First-principles data

Within r2SCAN meta-GGA, migration of the ruthenium interstitial in titanium monosilicide (TiSi) [Pnma] (axes b < c < a) is found to have a Bader charge of Ru (in the lowest state) of -1.49 e, a magnetic moment of Ru (in the lowest state) of 0 μB, a relaxation volume (in the lowest state) of 22.8 Å³, a shortest Ru-Si distance (in the lowest state) of 2.32 Å and a shortest Ru-Ti distance (in the lowest state) of 2.35 Å.
A substitutional ruthenium impurity at the nickel site (Ru_Ni) in nickel monoaluminide (NiAl) [Pm-3m] (CsCl type structure, 108-site supercell) was studied in r2SCAN meta-GGA, where its Bader charge of Ru equals -3.03 e, its shortest Ru-Al distance equals 2.51 Å, its displacement of Ru off the lattice site equals 0.00 Å, its coordination number of Ru equals 14, its relaxation volume equals 3.6 Å³ and its isotropic value of the elastic dipole tensor equals 4.0 eV.